DFT results

We ran r2SCAN+rVV10 on tetragonal BaMnGe [P4/nmm, #129] and found that its net magnetic moment μ is 0.0 μB/atom.
When hexagonal CuTh₂AsN₂ [P6₃/mmc, #194] is calculated with r²SCAN, the net magnetic moment μ is 0.0 μB/atom.